compound; symmetry; system; method; mean distance to the nearest neighbour [Å]; distance between the film's outermost nuclei [Å]; shortest distance between two atoms [Å]
ZrRuP; Pnma; (010) surface, 3.9 Å thick layer; PBEsol; 2.416; 2.375; 2.342
In4AlP5; Imm2; (100) surface, 4.1 Å thick layer; PBE; 2.436; 2.694; 2.310